When a surface Ta atom (bonded to H and 10 Ta; level with the adsorbate-free surface's top heavy atom; one of 2 alike) beside the adsorbed product of the step NH2* → NH* + H* (earlier: NH2 is adsorbed alone) on bare Ta(110) (coverage 0.81 per nm²) is calculated with r2SCAN on r2SCAN+rVV10 geometries (remark: the product may have lower forms), the Bader charge of Ta (ground state) is 0.09 e, the Bader charge of Ta (with the core hole, counting its charge) is -0.61 e and the range of the initial-state Ta 4f7/2 shifts over the like atoms (highest less lowest) is 0.10 eV.